## an isolated pair of neutral Cu and Se atoms, lowest electronic state found, classical scattering by the repulsive part of the potential, by centre-of-mass energy
scalar-relativistic r²SCAN results
remark: not checked against measurements
MTCS at 100 eV: 3.59 Å²
MTCS at 300 eV: 2.32 Å²
MTCS at 1000 eV: 1.30 Å²
MTCS at 3000 eV: 0.661 Å²

## MoS2(1L)/Ga2S3(1L) stack (polar Ga2S3, α-In2Se3 prototype), (2×2)/(√3×√3)R30° supercell, polar layer strained to match, polarization pointing toward MoS2 on its tetrahedral side
HSE06-D3(BJ) on r²SCAN+rVV10 geometries results
remark: not checked against measurements
voltage of the top-side vacuum with respect to the bottom-side vacuum: 1.552 V

## hydroxylated monoclinic HfO2(-111), with 2.3 terminal OH and 2.3 bridging OH per nm², reaction O-H* + SiH2(NEt2)2 → O-SiH2(NEt2)* + HNEt2 (first ligand exchange), 1.31 nm² cell
r²SCAN+rVV10 results
remark: this method missed its lab check on barriers; a barrierless path may exist; a higher saddle may lie on the way; a lower path may exist; the by-product is still bonded; the reference surface relaxed to a lower form
reverse barrier from the adsorbed products: 0.21 eV

## surface reaction SiH2I_ads → SiH2_ads + I_ads on CoSi(100), Co/Si termination
harmonic transition-state theory on RPBE//rev-vdW-DF2 results
remark: the saddle has no imaginary mode on a rigid slab
200 °C forward rate constant, log10(k/s⁻¹): 10.9
300 °C forward rate constant, log10(k/s⁻¹): 11.2
400 °C forward rate constant, log10(k/s⁻¹): 11.4
lg(k_rev/s⁻¹) at 300 °C, site-normalised, unit coverages: 12.2

## ligand dissociation AlH(acac)* → acac* + AlH* on the (111) facet of Rh, acac: acetylacetonate
optB88-vdW//rev-vdW-DF2 results
remark: the same calculation in rev-vdW-DF2 missed its lab check
ETS − EIS, with the adsorbed reactant as initial state: 1.80 eV

## cubic diamond (carbon), substitutional Ti, lowest-energy configuration for each charge state
HSE results
change in defect formation energy at -1.5% volumetric strain under hydrostatic deformation, charge state 0: 493 meV
change in defect formation energy at +1.5% volumetric strain under hydrostatic deformation, charge state 0: -484 meV
ΔEf at -2% biaxial strain in the (001) plane, lowest-energy defect orientation, q = 0: 1141 meV
ΔEf at +2% biaxial strain in the (001) plane, lowest-energy defect orientation, q = 0: -1150 meV
strain-induced shift in formation energy for the lowest-energy defect orientation, uniaxial stress along [110], -1% strain, q = 0: 173 meV
strain-induced shift in formation energy for the lowest-energy defect orientation, uniaxial stress along [110], +1% strain, q = 0: -388 meV

## amorphous indium gallium oxide with an atomic In:Ga ratio of 1:2, Ga atom (bonded to 4 O; 3.65 Å from the defect) at an O vacancy (charge +2; the missing O was bonded to 1 In and 2 Ga; nearest metals Ga at 1.7 Å, Ga at 1.9 Å, In at 2.2 Å, In at 3.2 Å and Ga at 3.5 Å)
HSE06 on r²SCAN geometries results
remark: such values missed their lab check; a learned potential made the glass
⁷¹Ga quadrupole coupling constant (C_Q): -14.4 MHz

## gas-phase reaction Cu(nacnac)(N2) → Cu(nacnac) + N2, nacnac: N,N'-dimethyl-2,4-pentanediiminato
a collision-limit estimate on r²SCAN-D4//PBE0-D3(BJ) results
remark: not checked against measurements
log10 of the upper-bound first-order rate constant (s⁻¹) in the high-pressure limit at 200 °C: 7.0
log10 of the upper-bound first-order rate constant (s⁻¹) in the high-pressure limit at 300 °C: 8.8
log10 of the upper-bound first-order rate constant (s⁻¹) in the high-pressure limit at 400 °C: 10.0

## Σ39 (111) twist grain boundary in diamond-cubic Si
HSE results
remark: not checked against measurements; the cut leaves faces that lie above the crystal's plain ones
work of separation per unit area: 2.75 J/m^2

## diamond-cubic Ge in Fd-3m, Pt on Ge's site, net spin 0 μB at charge 0 and 1 μB at charge -1
HISS results
remark: the spin is unsure; the carrier changes its orbital on the way; such barriers missed their lab check, and real ones can be far lower
Marcus barrier for electron capture in charge state 0: 0.19 eV

## clean tungsten (110) surface, reaction MoOCl4 → MoOCl3* + Cl* at a full inhibitor layer of bis(dimethylamino)dimethylsilane (bound by SiMe2(NMe2)2 → SiC4H12N* + C2H6N*; 1.3 per nm²), supercell area 1.48 nm², p_gas = 10 Pa
transition-state theory on rev-vdW-DF2//r²SCAN+rVV10 results
remark: not checked against measurements; from a constrained structure, not a true saddle; with estimated vibrations
log10 of the reactive sticking coefficient at 400 °C: 0.0

## a single Mo adatom on Cu(110) under 1.5% of biaxial compression
transition-state theory on RPBE with r²SCAN+rVV10's prefactor results
remark: not checked against measurements; the adatom is metastable, as it's lower once it enters or rearranges the surface; functionals disagree on its spin
hop frequency per pathway in the second easiest direction at 25 °C: 1.4e-08 s⁻¹
hop frequency per pathway in the second easiest direction at 100 °C: 0.00018 s⁻¹
hop frequency per pathway in the second easiest direction at 250 °C: 8.7 s⁻¹
hop frequency per pathway in the second easiest direction at 400 °C: 3400 s⁻¹